At the r²SCAN level, FeAl2Se3S (space group P1) shows an effective electron mass at 24° to the c direction of 3.0 m₀ and an electron effective mass at 2° from the b axis of 6.8 m₀. According to r²SCAN+rVV10, Sr2PbBiP (space group P2_1/m) has an electron effective mass along the b axis of 0.078 m₀, an electron effective mass at 5° from [101] of 0.24 m₀ and an electron effective mass at 2° from [10−1] of 0.95 m₀. According to r²SCAN, Rb3Sc(PO4)2 (space group P-3m1) has a m_e* in the ab plane of 1.3 m₀ and a c-axis electron effective mass of 13 m₀. According to r²SCAN+rVV10, C10H11FeN4O3S (space group P-1) has an effective electron mass at 11° to the c direction of 26 m₀. At the r²SCAN+rVV10 level, KLiZn2Cl6 (space group C2/c) shows an effective electron mass at 11° to the c direction of 0.48 m₀, an electron effective mass at 11° from the normal to the bc plane of 0.55 m₀ and an electron effective mass along the b axis of 0.61 m₀. According to r²SCAN+rVV10, C4H8AsOPS2 (space group P-1) has an electron effective mass at 4° from [1−10] of 0.71 m₀, an electron effective mass at 6° from [110] of 2.7 m₀ and an electron effective mass m_e* at 4° from the (001) normal of 4.5 m₀. At the r²SCAN+U level, YFe(AsO4)2 (space group I-4m2) shows a m_e* in the ab plane of 39 m₀ and a c-axis electron effective mass of 17 m₀. At the r²SCAN+U+rVV10 level, CsLiFeCl4 (space group P-1) shows an a-axis electron effective mass of 7.8 m₀. According to r²SCAN+U, Li4Fe3TeO12 (space group P2) has an electron effective mass m_e* at 19° from the (001) normal of 3.8 m₀ and a m_e* at 19° from a of 24 m₀. At the r²SCAN level, Cs2SiH4F2 (space group C2/m) shows an electron effective mass m_e* at 13° from the (001) normal of 0.64 m₀, an electron effective mass along the b axis of 0.65 m₀ and a m_e* at 13° from a of 0.98 m₀. At the r²SCAN level, γ-lithium tetrathiophosphate shows an a-axis electron effective mass of 0.54 m₀, an electron effective mass along the b axis of 1.2 m₀ and a c-axis electron effective mass of 3.9 m₀. At the r²SCAN level, enargite Cu3AsS4 shows an a-axis electron effective mass of 0.14 m₀, an electron effective mass along the b axis of 0.16 m₀ and a c-axis electron effective mass of 0.20 m₀. According to r²SCAN+rVV10, CsNiThSe3 (space group P-1) has a m_e* at 2° from a of 4.1 m₀, an electron effective mass m_e* at 5° from the (001) normal of 10 m₀ and an electron effective mass at 5° from the b axis of 41 m₀. According to r²SCAN+U+rVV10, FeInO2Cl2 (space group Pmm2) has an a-axis electron effective mass of 3.4 m₀ and an electron effective mass along the b axis of 12 m₀. At the r²SCAN level, K2BaPa2O7 (space group I4/mmm) shows a m_e* in the ab plane of 11 m₀. At the r²SCAN+rVV10 level, Sn2TeI2 (space group R-3m) shows a m_e* in the ab plane of 0.21 m₀ and a c-axis electron effective mass of 1.1 m₀. According to r²SCAN+rVV10, C18H32CdN6O8 (space group C2) has an effective electron mass at 2° to the c direction of 3.3 m₀, an electron effective mass along the b axis of 19 m₀ and an electron effective mass at 2° from the normal to the bc plane of 29 m₀. According to r²SCAN+U, LiNi6O6F (space group I4/mmm) has a m_e* in the ab plane of 1.4 m₀ and a c-axis electron effective mass of 1.8 m₀. At the r²SCAN+U+rVV10 level, C2H7MnO8P (space group P2_1/c) shows an electron effective mass at 21° from [101] of 6.8 m₀, an electron effective mass along the b axis of 24 m₀ and an electron effective mass at 3° from [10−1] of 25 m₀. At the r²SCAN+rVV10 level, stannite-type Cu2HgSiTe4 shows a m_e* in the ab plane of 0.13 m₀ and a c-axis electron effective mass of 0.26 m₀. According to r²SCAN+rVV10, La5AgTe8 (space group I-4) has a m_e* in the ab plane of 0.56 m₀ and a c-axis electron effective mass of 1.2 m₀. At the r²SCAN+rVV10 level, BaB2Te2S6 (space group P-1) shows a m_e* at 12° from a of 0.85 m₀, an effective electron mass at 2° to the c direction of 1.6 m₀ and an effective electron mass at 3° to the b* axis of 7.9 m₀. At the r²SCAN+rVV10 level, In2RuI8 (space group C2/m) shows an electron effective mass along the b axis of 0.54 m₀, a m_e* at 3° from a of 0.66 m₀ and an electron effective mass m_e* at 3° from the (001) normal of 2.2 m₀. At the r²SCAN level, LiLa(CN2)2 (space group P2_1/m) shows an electron effective mass along the b axis of 1.7 m₀, an electron effective mass at 4° from [101] of 3.7 m₀ and a m_e* at 24° from a of 16 m₀. According to r²SCAN+rVV10, Li3BiO(OH)4·2H2O (space group P-1) has an electron effective mass m_e* at 17° from the (001) normal of 0.83 m₀, a m_e* at 15° from a of 2.0 m₀ and an effective electron mass at 5° to the b* axis of 9.7 m₀. At the r²SCAN level, Cu2Mg11O13 (space group C2/m) shows an electron effective mass along the b axis of 1.4 m₀. At the r²SCAN+rVV10 level, FrAmCl6 (space group R-3m) shows a m_e* in the ab plane of 3.7 m₀ and a c-axis electron effective mass of 1.8 m₀. According to r²SCAN, NaRaScSi2O7 (space group P2_1/m) has an electron effective mass m_e* at 8° from the (001) normal of 0.46 m₀, an electron effective mass along the b axis of 0.52 m₀ and a m_e* at 8° from a of 0.53 m₀. At the r²SCAN+rVV10 level, RbTmS2 (space group R-3m) shows a m_e* in the ab plane of 0.47 m₀ and a c-axis electron effective mass of 0.64 m₀. According to r²SCAN, CeMgN2 (space group Pnma) has an electron effective mass along the b axis of 4.7 m₀ and a c-axis electron effective mass of 35 m₀. At the r²SCAN+rVV10 level, KBa3US6 (space group R-3c) shows a m_e* in the ab plane of 4.3 m₀ and a c-axis electron effective mass of 3.5 m₀. According to r²SCAN, Ni2In-type CaH2 (space group P63/mmc) has a m_e* in the ab plane of 0.56 m₀ and a c-axis electron effective mass of 0.49 m₀.